DFT (PBEsol) gives Cu2 Hg1 Se1 Si1 Te3 (P1) a volume per atom of 26.1 Å³ per atom.
hybrid DFT (HSE06) predicts that Br4 Pb1 Rb2 (C2/m) has a volume per atom of 39.4 Å³ per atom.